DFT results

Compound; Symmetry; System; Theory; Remark; Energy of defect formation with the Fermi level at the gap centre [eV]
Hf3GeO8; I-42m; Sb on Ge's site, in the growth that favours it most; r2SCAN with HSE06 band edges; -; 1.17
Ba2SrWO6; R-3; W-site Nb (NbW), growth conditions giving the lowest defect formation energy; r2SCAN with HSE06 band edges; further charges may be stable; -0.04